DFT results

crystal	method	remark	electronic reaction energy [eV]	reaction free energy with each gas at 1 bar (200 °C) [eV]	reaction free energy with each gas at 1 bar (300 °C) [eV]	reaction free energy with each gas at 1 bar (400 °C) [eV]
reaction 2 Al3Ti(s) + Al(CH3)2Cl(g) → 1/3 AlCl3(s) + 2 TiC(s) + 20/3 Al(s) + 3 H2(g)	RPBE//rev-vdW-DF2	this method missed its lab check, putting depositions too far uphill	1.24	-0.05	-0.20	-0.37